Relaxed structures from a DFT study of an Al vacancy near the interface of SiO2 on the polar faces of Al0.25Ga0.75N

They can include metastable forms and reference structures, such as a clean host or a free molecule. Learned potentials proposed many of the starting structures, and made any amorphous part.

A periodic cell (Al19Ga59H6N75O73Si33, charge -1, net moment 2 μB), relaxed in HSE06:
265
Lattice="11.4786 0 0 -0.4415 11.4701 0 0.8757 -0.6175 24.9292" pbc="T T T"
N 2.28 8.841 0.427
N 8.472 7.182 0.479
N 4.6 11.061 0.572
N 9.376 4.157 0.663
N 6.223 4.891 0.726
N 3.276 5.718 0.699
N 0.139 6.447 0.685
N 5.409 7.932 0.66
N 1.012 3.389 0.823
N 10.73 9.568 0.813
N 7.759 10.322 0.828
N 1.856 0.415 0.852
N 10.349 1.138 0.914
N 7.198 1.904 0.857
N 4.113 2.691 0.943
Ga 8.009 5.409 1.24
Ga 1.9 7.038 1.246
Ga 10.269 7.72 1.207
Ga 4.076 9.297 1.203
Ga 6.767 0.085 1.342
Ga 3.72 0.843 1.308
Ga 11.131 4.693 1.308
Al 5.004 6.176 1.349
Ga 7.196 8.515 1.296
Al 1.026 10.066 1.265
Al 0.57 1.654 1.448
Ga 8.985 2.394 1.392
Ga 2.764 3.969 1.4
Al 9.463 10.857 1.418
Ga 5.886 3.172 1.492
N 11.141 4.687 3.246
N 8.008 5.452 3.222
N 4.986 6.224 3.241
N 1.943 7.019 3.232
N 10.24 7.729 3.173
N 7.133 8.488 3.235
N 4.09 9.224 3.176
N 1.065 9.987 3.163
N 6.744 0.092 3.283
N 3.698 0.852 3.272
N 0.6 1.648 3.305
N 8.942 2.409 3.328
N 2.778 3.999 3.328
N 9.414 10.8 3.286
N 5.879 3.211 3.399
Al 3.233 5.763 3.844
Ga 0.143 6.491 3.801
Al 5.393 7.994 3.844
Ga 10.758 9.505 3.836
Ga 1.921 0.318 3.871
Ga 10.295 1.128 3.905
Ga 4.09 2.654 3.932
Ga 1.003 3.442 3.922
Ga 9.365 4.211 3.903
Al 6.29 4.981 3.909
Ga 8.484 7.227 3.872
Al 2.361 8.777 3.9
Ga 7.63 10.279 3.896
Ga 4.542 11.01 3.911
Ga 7.178 1.875 3.954
N 3.406 5.571 5.724
N 11.329 6.364 5.723
N 2.433 8.922 5.718
N 1.894 0.366 5.809
N 10.28 1.121 5.836
N 9.396 4.199 5.847
N 6.308 4.971 5.801
N 8.465 7.25 5.82
N 5.391 8.03 5.751
N 10.737 9.521 5.779
N 7.595 10.315 5.848
N 7.16 1.846 5.885
N 4.088 2.637 5.868
N 0.963 3.449 5.853
N 4.601 11.028 5.865
Ga 0.578 1.621 6.444
Ga 8.939 2.389 6.444
Ga 10.226 7.787 6.445
Al 4.09 9.258 6.409
Ga 1.058 9.997 6.402
Ga 9.401 10.789 6.417
Al 6.742 0.094 6.466
Ga 3.671 0.819 6.451
Ga 5.863 3.189 6.48
Ga 2.737 3.912 6.472
Al 11.127 4.629 6.464
Ga 8.055 5.464 6.506
Ga 5.029 6.278 6.52
Ga 7.131 8.521 6.479
N 11.143 4.641 8.324
N 4.161 9.218 8.328
N 9.392 10.77 8.348
N 6.73 0.105 8.358
N 3.641 0.867 8.415
N 0.602 1.584 8.382
N 8.94 2.381 8.359
N 5.834 3.22 8.434
N 2.787 3.88 8.385
N 10.225 7.757 8.368
N 7.1 8.476 8.44
N 1.017 10.077 8.378
N 8.009 5.432 8.453
N 5.055 6.234 8.488
N 1.902 6.911 8.811
Ga 10.27 1.097 8.949
Al 4.095 2.653 8.942
Ga 11.527 6.441 8.931
Ga 2.362 8.751 8.852
Al 1.901 0.357 8.962
Ga 7.175 1.898 9.016
Ga 1.003 3.387 9.035
Ga 9.379 4.154 9.024
Ga 3.293 5.626 9.047
Ga 10.72 9.522 9.01
Ga 7.618 10.277 8.982
Ga 4.537 11.009 8.994
Al 6.302 4.94 9.144
Ga 8.47 7.229 9.098
Al 5.388 8.002 9.147
N 4.062 2.689 10.789
Al 1.851 6.951 10.81
N 2.332 8.759 10.845
N 1.907 0.381 10.91
N 10.261 1.113 10.851
N 9.4 4.097 10.931
N 11.535 6.481 10.869
N 7.642 10.287 10.895
N 7.231 1.901 10.955
N 0.962 3.317 10.966
N 3.206 5.679 11.047
N 8.482 7.227 11.032
N 10.73 9.559 10.998
N 4.501 11.004 10.986
N 6.293 4.918 11.101
N 5.313 8.066 11.123
Ga 3.712 0.933 11.336
Ga 1.059 10.034 11.342
Ga 6.745 0.111 11.511
Al 0.508 1.555 11.512
Al 8.99 2.363 11.539
Ga 11.172 4.689 11.524
Ga 9.378 10.828 11.503
Ga 5.802 3.072 11.594
Ga 2.721 3.888 11.677
Ga 8.134 5.399 11.68
Ga 10.289 7.715 11.731
Ga 7.176 8.53 11.664
Al 3.91 9.311 11.692
Ga 4.932 6.208 11.809
O 11.716 0.982 13.134
O 5.206 2.096 13.093
O 9.302 2.142 13.232
H 2.747 3.64 13.188
H 10.433 7.903 13.248
O 2.956 9.602 13.209
O 6.919 -0.106 13.276
O 11.377 5.088 13.274
O 8.698 5.265 13.398
O 7.543 8.913 13.425
O 5.022 6.131 13.645
O 9.096 11.051 13.657
Si 10.306 1.095 13.914
Si 7.525 10.406 13.999
Si 10.089 5.222 14.205
Si 5.301 2.3 14.693
Si 3.141 9.243 14.791
O 6.435 3.465 14.905
Si 4.232 6.323 15.031
O 3.357 7.67 14.958
O 4.487 10.031 15.139
O 3.806 2.652 15.218
O 3.103 5.165 15.23
O 10.124 6.537 15.195
O 10.194 3.997 15.259
O 10.659 1.453 15.451
O 7.052 10.505 15.55
O 5.746 1.037 15.588
O 1.217 3.206 15.684
Si 2.756 3.709 15.831
O 1.911 9.585 15.817
Si 5.524 10.953 15.928
Si 11.127 2.931 15.995
O 7.841 5.545 16.012
Si 7.213 4.035 16.197
Si 9.021 6.652 16.348
O 5.187 6.444 16.379
O 8.69 8.245 16.588
O 10.936 9.69 16.699
O 8.237 2.948 16.815
Si 1.005 9.424 17.157
O 6.069 4.193 17.339
O 3.021 3.801 17.406
Si 9.499 9.392 17.413
O 5.169 10.656 17.464
O 10.732 3.009 17.579
O 8.599 10.711 17.74
Si 5.695 5.709 17.753
O 9.569 6.186 17.801
O 1.105 7.973 17.929
Si 9.197 2.932 18.128
O 1.483 10.567 18.228
O 7.014 6.254 18.582
Si 3.182 4.63 18.755
O 4.458 5.633 18.779
O 9.931 8.906 18.902
Si 5.495 -0.396 19.007
O 9.036 1.571 18.963
O 1.891 5.579 18.959
Si 8.536 5.761 18.973
Si 8.547 0.047 19.082
O 8.725 4.151 19.105
O 4.545 0.916 19.153
Si 1.442 7.097 19.274
O 6.985 0.044 19.395
Si 1.744 -0.35 19.747
O 3.416 3.456 19.827
O 4.537 9.758 19.829
O 2.139 1.203 19.949
O 2.673 7.851 19.998
Si 3.617 1.881 20.085
Si 10.041 9.833 20.232
O 11.26 10.876 20.192
O 9 6.485 20.334
O 11.664 6.884 20.302
O 8.745 10.766 20.367
Si 3.331 9.136 20.72
O 2.217 10.303 20.794
Si 10.279 7.122 21.092
O 10.168 8.712 21.366
O 4.344 1.921 21.52
O 5.767 -0.245 22.105
O 3.653 8.676 22.25
Si 5.236 1.171 22.608
O 10.151 6.47 22.605
O 6.158 8.637 23.14
O 5.35 4.202 23.213
O 1.562 7.314 23.224
O 11.481 4.266 23.277
O 2.753 4.716 23.321
O 6.43 1.946 23.381
O 10.191 1.922 23.359
O 8.773 4.105 23.356
O 7.408 6.264 23.375
O 1.533 0.877 23.488
O 4.683 6.614 23.522
O 8.734 8.338 23.544
Si 2.693 8.388 23.544
Ga 6.004 10.369 23.528
O 8.186 -0.56 23.565
O 10.317 10.361 23.618
O 4.108 0.669 23.734
Ga 7.013 3.724 23.715
Ga 1.185 5.575 23.662
Si 8.959 6.756 23.672
O 1.997 9.87 23.655
Si 10.197 3.464 23.778
Si 4.202 5.085 23.828
Si 6.154 7.238 23.818
Ga 11.267 0.6 23.868
Si 2.701 -0.051 24.028
Si 8.848 9.861 23.993
H 1.914 2.742 24.729
H 11.549 9.055 24.725
H 8.03 1.257 24.763
H 5.09 2.107 24.862

A periodic cell (Al19Ga59H6N75O73Si33, charge -2, net moment 1 μB), relaxed in HSE06:
265
Lattice="11.4786 0 0 -0.4415 11.4701 0 0.8757 -0.6175 24.9292" pbc="T T T"
N 2.273 8.841 0.422
N 8.468 7.185 0.481
N 4.594 11.061 0.572
N 9.373 4.159 0.656
N 6.22 4.891 0.726
N 3.27 5.716 0.695
N 0.135 6.446 0.675
N 5.405 7.931 0.659
N 1.849 0.413 0.847
N 1.007 3.387 0.819
N 10.726 9.568 0.809
N 7.754 10.323 0.823
N 10.343 1.138 0.912
N 7.194 1.904 0.856
N 4.108 2.689 0.944
Ga 8.008 5.41 1.249
Ga 10.273 7.716 1.229
Ga 4.069 9.294 1.207
Ga 6.763 0.085 1.348
Ga 3.712 0.842 1.316
Ga 11.129 4.699 1.323
Ga 1.888 7.034 1.267
Ga 7.194 8.514 1.305
Al 1.019 10.063 1.272
Ga 8.981 2.398 1.397
Ga 2.756 3.969 1.404
Al 4.997 6.175 1.354
Al 9.459 10.854 1.422
Al 0.564 1.655 1.453
Ga 5.88 3.172 1.496
N 11.135 4.681 3.241
N 8.002 5.449 3.222
N 4.979 6.222 3.241
N 1.936 7.02 3.229
N 10.236 7.724 3.175
N 7.126 8.486 3.236
N 4.086 9.225 3.172
N 1.058 9.986 3.161
N 6.737 0.091 3.283
N 3.689 0.851 3.275
N 0.592 1.642 3.305
N 8.935 2.407 3.326
N 2.77 3.998 3.327
N 9.406 10.797 3.284
N 5.871 3.21 3.4
Al 3.214 5.767 3.849
Al 5.386 7.992 3.845
Ga 10.749 9.493 3.842
Ga 1.91 0.312 3.878
Ga 10.285 1.125 3.908
Ga 4.079 2.657 3.937
Ga 0.989 3.445 3.925
Ga 9.369 4.214 3.918
Al 6.285 4.982 3.912
Ga 0.129 6.48 3.924
Ga 8.489 7.224 3.886
Al 2.352 8.769 3.903
Ga 7.623 10.275 3.899
Ga 4.533 11.007 3.914
Ga 7.173 1.875 3.958
N 3.404 5.566 5.723
N 5.381 8.034 5.75
N 2.446 8.958 5.707
N 1.88 0.369 5.814
N 10.264 1.11 5.835
N 0.943 3.445 5.849
N 6.296 4.97 5.801
N 11.427 6.373 5.776
N 8.446 7.255 5.823
N 10.727 9.51 5.778
N 7.584 10.315 5.846
N 7.145 1.843 5.886
N 4.074 2.638 5.871
N 9.372 4.172 5.852
N 4.599 11.038 5.866
Ga 3.659 0.819 6.445
Ga 0.558 1.631 6.432
Ga 8.929 2.389 6.441
Al 11.122 4.709 6.42
Ga 10.285 7.706 6.401
Al 4.088 9.267 6.401
Ga 1.045 9.984 6.386
Ga 9.397 10.771 6.407
Al 6.737 0.096 6.463
Ga 5.852 3.19 6.476
Ga 2.709 3.92 6.462
Ga 8.059 5.464 6.492
Ga 5.02 6.28 6.514
Ga 7.131 8.513 6.472
N 11.129 4.634 8.311
N 4.157 9.216 8.325
N 9.378 10.768 8.342
N 6.72 0.103 8.357
N 3.631 0.863 8.417
N 0.586 1.583 8.373
N 8.926 2.375 8.36
N 5.823 3.218 8.434
N 2.776 3.879 8.381
N 8 5.427 8.448
N 10.213 7.747 8.353
N 7.091 8.474 8.438
N 1.005 10.069 8.372
N 5.049 6.231 8.486
N 1.909 6.91 8.826
Ga 2.357 8.746 8.835
Al 1.881 0.354 8.933
Ga 10.257 1.095 8.935
Al 4.083 2.654 8.934
Ga 11.532 6.437 8.883
Ga 7.166 1.897 9.01
Ga 0.984 3.392 9.013
Ga 9.376 4.154 9.007
Ga 3.288 5.622 9.041
Ga 10.699 9.502 8.973
Ga 7.606 10.272 8.971
Ga 4.53 11.004 8.983
Al 6.298 4.939 9.135
Ga 8.47 7.224 9.078
Al 5.383 7.998 9.137
N 10.248 1.112 10.842
N 4.054 2.679 10.79
N 11.527 6.478 10.846
Al 1.841 6.948 10.797
N 2.321 8.761 10.844
N 1.88 0.376 10.883
N 9.39 4.095 10.925
N 7.625 10.286 10.89
N 7.221 1.896 10.951
N 0.953 3.315 10.954
N 8.472 7.222 11.022
N 10.705 9.55 10.97
N 4.489 10.995 10.982
N 6.286 4.916 11.099
N 3.199 5.673 11.052
N 5.307 8.059 11.114
Ga 3.683 0.915 11.278
Ga 1.028 10.027 11.279
Ga 6.731 0.11 11.507
Al 0.495 1.556 11.492
Al 8.98 2.362 11.528
Ga 11.165 4.693 11.501
Ga 9.365 10.824 11.469
Ga 5.797 3.071 11.588
Ga 2.708 3.882 11.671
Ga 8.13 5.397 11.671
Ga 10.282 7.707 11.704
Ga 7.17 8.524 11.653
Al 3.905 9.296 11.686
Ga 4.925 6.206 11.8
O 11.711 0.991 13.12
O 5.246 2.132 13.113
O 9.292 2.144 13.226
H 2.734 3.622 13.183
H 10.429 7.9 13.223
O 3.007 9.532 13.228
O 6.908 -0.111 13.274
O 11.374 5.086 13.258
O 8.696 5.274 13.399
O 7.538 8.911 13.417
O 5.023 6.161 13.645
O 9.091 11.054 13.656
Si 10.302 1.097 13.899
Si 7.524 10.405 13.988
Si 10.092 5.226 14.193
Si 5.329 2.32 14.705
Si 3.164 9.237 14.815
O 6.446 3.498 14.935
Si 4.263 6.321 15.047
O 3.41 7.682 15.066
O 3.828 2.65 15.234
O 3.125 5.166 15.225
O 10.136 6.538 15.194
O 4.464 10.093 15.175
O 10.208 4.006 15.257
O 10.666 1.458 15.437
O 7.06 10.5 15.544
O 5.796 1.067 15.609
O 1.235 3.208 15.677
Si 2.773 3.712 15.827
O 1.902 9.578 15.808
Si 5.547 10.977 15.939
Si 11.142 2.931 15.98
O 7.869 5.54 16.041
Si 7.24 4.032 16.225
O 5.234 6.401 16.388
Si 9.046 6.653 16.356
O 8.7 8.244 16.595
O 10.936 9.7 16.71
O 8.268 2.936 16.821
Si 1.008 9.427 17.155
O 3.034 3.814 17.403
O 6.116 4.174 17.391
Si 9.501 9.394 17.423
O 5.223 10.673 17.482
O 10.762 3.004 17.571
Si 5.728 5.693 17.777
O 9.601 6.198 17.81
O 8.595 10.71 17.754
O 1.105 7.979 17.936
Si 9.232 2.927 18.13
O 1.498 10.572 18.219
O 7.043 6.252 18.603
Si 3.198 4.636 18.756
O 4.48 5.631 18.791
O 9.933 8.906 18.91
Si 5.52 -0.384 19.022
O 9.072 1.57 18.972
O 1.91 5.59 18.957
Si 8.57 5.762 18.981
Si 8.563 0.053 19.1
O 8.766 4.152 19.103
O 4.558 0.92 19.152
Si 1.456 7.105 19.279
O 7.003 0.069 19.429
Si 1.759 -0.346 19.739
O 3.425 3.459 19.823
O 4.557 9.765 19.833
O 2.148 1.208 19.937
O 2.691 7.864 19.988
Si 3.626 1.884 20.084
Si 10.057 9.832 20.239
O 11.275 10.876 20.179
O 9.029 6.483 20.343
O 11.685 6.883 20.312
O 8.763 10.766 20.381
Si 3.348 9.143 20.725
O 2.234 10.311 20.785
Si 10.303 7.122 21.11
O 10.199 8.714 21.37
O 4.35 1.922 21.517
O 5.758 -0.249 22.113
O 3.658 8.676 22.251
Si 5.233 1.17 22.614
O 10.16 6.475 22.619
O 6.159 8.636 23.138
O 5.348 4.2 23.213
O 1.568 7.312 23.21
O 10.194 1.925 23.349
O 8.769 4.099 23.344
O 11.477 4.269 23.263
O 2.754 4.719 23.308
O 6.43 1.945 23.378
O 7.412 6.268 23.374
O 1.527 0.872 23.475
O 4.687 6.611 23.516
O 8.738 8.343 23.532
Si 2.692 8.388 23.547
Ga 5.998 10.366 23.54
O 8.18 -0.561 23.557
O 1.998 9.873 23.639
O 10.308 10.368 23.606
O 4.098 0.677 23.732
Ga 7.011 3.726 23.723
Ga 1.185 5.574 23.669
Si 8.961 6.763 23.681
Si 10.196 3.466 23.776
Si 4.199 5.084 23.83
Si 6.154 7.237 23.821
Ga 11.262 0.604 23.874
Si 2.695 -0.051 24.027
Si 8.843 9.865 23.992
H 1.909 2.742 24.726
H 11.545 9.047 24.721
H 8.025 1.258 24.763
H 5.082 2.105 24.864

A periodic cell (Al19Ga59H6N75O73Si33, charge -3), relaxed in HSE06:
265
Lattice="11.4786 0 0 -0.4415 11.4701 0 0.8757 -0.6175 24.9292" pbc="T T T"
N 2.269 8.841 0.42
N 8.466 7.187 0.483
N 4.59 11.062 0.573
N 9.37 4.16 0.653
N 6.217 4.89 0.722
N 3.269 5.714 0.685
N 0.135 6.446 0.676
N 5.402 7.932 0.656
N 1.844 0.412 0.845
N 1.002 3.386 0.816
N 10.722 9.57 0.808
N 7.751 10.326 0.82
N 10.34 1.139 0.913
N 7.19 1.905 0.858
N 4.104 2.688 0.941
Ga 10.273 7.715 1.237
Ga 4.064 9.292 1.215
Ga 3.707 0.845 1.33
Ga 11.128 4.698 1.331
Ga 8.003 5.41 1.259
Ga 1.892 7.025 1.288
Ga 7.188 8.514 1.312
Al 1.016 10.062 1.28
Ga 6.758 0.088 1.357
Ga 8.977 2.401 1.404
Ga 2.754 3.972 1.416
Al 4.989 6.172 1.366
Al 9.455 10.855 1.429
Al 0.562 1.657 1.461
Ga 5.872 3.174 1.505
N 11.133 4.681 3.243
N 8 5.446 3.223
N 4.983 6.222 3.236
N 1.94 7.013 3.232
N 10.233 7.724 3.176
N 7.124 8.487 3.236
N 4.082 9.223 3.17
N 1.051 9.985 3.162
N 6.731 0.09 3.287
N 3.685 0.848 3.279
N 0.587 1.639 3.308
N 8.931 2.408 3.329
N 2.762 3.99 3.321
N 9.399 10.798 3.286
N 5.866 3.209 3.403
Al 5.38 7.981 3.849
Ga 10.744 9.491 3.845
Ga 1.908 0.31 3.886
Ga 10.282 1.126 3.915
Ga 0.993 3.448 3.935
Ga 9.37 4.217 3.927
Al 6.275 4.983 3.93
Ga 0.143 6.48 3.936
Ga 8.486 7.22 3.89
Al 2.347 8.757 3.909
Ga 7.617 10.273 3.906
Ga 4.525 11.001 3.923
Ga 7.166 1.877 3.965
Ga 4.069 2.666 3.96
Al 3.223 5.75 3.954
N 3.366 5.594 5.741
N 5.374 8.024 5.745
N 2.433 8.992 5.701
N 1.87 0.374 5.82
N 10.263 1.11 5.84
N 6.335 4.958 5.809
N 11.389 6.378 5.776
N 8.434 7.257 5.824
N 10.715 9.514 5.78
N 7.147 1.836 5.89
N 4.078 2.603 5.884
N 0.951 3.45 5.853
N 9.383 4.165 5.857
N 7.579 10.309 5.85
N 4.599 11.023 5.871
Ga 3.659 0.811 6.443
Ga 0.562 1.65 6.427
Ga 8.926 2.39 6.439
Ga 2.745 3.994 6.428
Al 11.132 4.71 6.417
Ga 10.265 7.709 6.397
Al 4.081 9.248 6.392
Ga 1.032 9.994 6.38
Ga 9.387 10.774 6.405
Al 6.732 0.091 6.46
Ga 5.842 3.195 6.465
Ga 8.062 5.458 6.49
Ga 4.946 6.229 6.463
Ga 7.108 8.498 6.466
N 11.126 4.632 8.314
N 4.15 9.206 8.321
N 9.368 10.768 8.344
N 6.714 0.099 8.357
N 3.625 0.852 8.427
N 0.577 1.583 8.372
N 8.921 2.374 8.362
N 5.821 3.213 8.435
N 2.773 3.872 8.377
N 10.202 7.744 8.353
N 7.085 8.47 8.438
N 0.994 10.065 8.373
N 8.002 5.424 8.454
N 5.047 6.223 8.479
N 1.896 6.911 8.836
Ga 2.349 8.739 8.817
Al 1.869 0.352 8.917
Ga 10.252 1.097 8.926
Al 4.077 2.655 8.92
Ga 11.525 6.436 8.873
Ga 7.158 1.895 9.001
Ga 0.992 3.394 8.999
Ga 9.374 4.153 9.005
Ga 3.281 5.623 9.002
Ga 10.687 9.498 8.959
Ga 7.595 10.266 8.963
Ga 4.525 10.99 8.972
Al 6.29 4.94 9.12
Ga 8.461 7.22 9.075
Al 5.376 7.979 9.118
N 10.24 1.11 10.84
N 4.053 2.669 10.787
N 11.52 6.475 10.845
Al 1.838 6.943 10.787
N 2.314 8.76 10.838
N 1.863 0.371 10.87
N 7.217 1.89 10.947
N 0.951 3.311 10.95
N 9.387 4.09 10.929
N 7.614 10.282 10.888
N 3.194 5.67 11.045
N 8.466 7.219 11.024
N 10.692 9.543 10.96
N 4.482 10.983 10.98
N 6.284 4.912 11.098
N 5.305 8.051 11.106
Ga 3.668 0.9 11.23
Ga 1.014 10.02 11.243
Ga 9.357 10.82 11.441
Ga 6.72 0.107 11.501
Al 0.489 1.555 11.483
Al 8.972 2.359 11.524
Ga 11.165 4.69 11.492
Ga 5.795 3.069 11.576
Ga 7.161 8.519 11.646
Ga 2.708 3.88 11.658
Ga 8.125 5.393 11.667
Ga 10.276 7.703 11.696
Al 3.904 9.278 11.675
Ga 4.918 6.201 11.786
O 11.706 0.991 13.115
O 5.278 2.161 13.126
O 9.286 2.144 13.226
H 2.735 3.624 13.175
H 10.426 7.901 13.216
O 3.034 9.46 13.235
O 6.901 -0.107 13.274
O 11.374 5.081 13.256
O 8.694 5.281 13.403
O 7.527 8.913 13.415
O 5.019 6.184 13.642
O 9.083 11.055 13.675
Si 10.297 1.094 13.893
Si 7.516 10.406 13.983
Si 10.094 5.23 14.188
Si 5.351 2.346 14.711
Si 3.176 9.239 14.827
O 6.455 3.532 14.954
Si 4.291 6.327 15.059
O 3.846 2.668 15.241
O 3.131 5.188 15.228
O 10.145 6.543 15.194
O 3.486 7.712 15.161
O 4.408 10.192 15.18
O 10.215 4.015 15.263
O 10.675 1.465 15.43
O 7.04 10.492 15.54
O 5.834 1.107 15.632
O 1.247 3.218 15.669
Si 2.784 3.729 15.819
O 1.883 9.559 15.794
Si 5.544 11.008 15.941
Si 11.154 2.936 15.97
O 7.891 5.536 16.065
Si 7.261 4.03 16.246
O 5.274 6.362 16.394
Si 9.063 6.655 16.361
O 8.702 8.243 16.598
O 10.933 9.703 16.717
O 8.292 2.927 16.823
Si 1.007 9.423 17.149
O 3.04 3.828 17.398
O 6.154 4.156 17.432
Si 9.498 9.396 17.426
O 5.236 10.679 17.485
O 10.786 3 17.567
Si 5.754 5.677 17.795
O 9.625 6.21 17.818
O 8.592 10.712 17.755
O 1.102 7.98 17.94
Si 9.257 2.925 18.13
O 1.508 10.571 18.207
O 7.064 6.249 18.619
Si 3.208 4.64 18.755
O 4.496 5.627 18.799
O 9.925 8.905 18.913
Si 5.529 -0.38 19.024
O 9.093 1.57 18.976
O 1.923 5.596 18.959
Si 8.595 5.764 18.987
Si 8.57 0.057 19.104
O 4.562 0.923 19.147
O 8.797 4.154 19.1
Si 1.465 7.109 19.283
O 7.01 0.082 19.432
Si 1.765 -0.347 19.727
O 3.427 3.457 19.818
O 4.567 9.769 19.835
O 2.151 1.208 19.923
O 2.704 7.871 19.98
Si 3.629 1.883 20.081
Si 10.062 9.832 20.24
O 11.279 10.875 20.16
O 11.699 6.885 20.32
O 9.049 6.482 20.35
O 8.768 10.766 20.383
Si 3.356 9.148 20.729
O 2.24 10.314 20.773
Si 10.318 7.123 21.124
O 10.216 8.717 21.37
O 4.351 1.918 21.512
O 5.754 -0.254 22.115
O 3.657 8.677 22.25
Si 5.231 1.166 22.616
O 10.165 6.481 22.628
O 6.159 8.637 23.134
O 5.35 4.203 23.202
O 1.569 7.311 23.203
O 10.202 1.931 23.339
O 8.766 4.094 23.334
O 11.474 4.276 23.258
O 2.756 4.723 23.294
O 6.43 1.946 23.369
O 7.415 6.275 23.371
O 8.175 -0.561 23.548
O 1.524 0.867 23.466
O 4.688 6.611 23.509
O 8.743 8.35 23.525
Si 2.691 8.387 23.554
O 1.999 9.874 23.628
Ga 5.993 10.364 23.55
O 10.302 10.377 23.596
O 4.091 0.68 23.726
Ga 7.009 3.727 23.731
Ga 1.19 5.572 23.679
Si 8.961 6.77 23.689
Si 10.194 3.47 23.776
Si 4.2 5.084 23.829
Si 6.153 7.239 23.824
Ga 11.261 0.609 23.883
Si 2.691 -0.051 24.029
Si 8.841 9.871 23.992
H 1.904 2.741 24.724
H 11.541 9.049 24.72
H 8.02 1.258 24.766
H 5.075 2.103 24.862
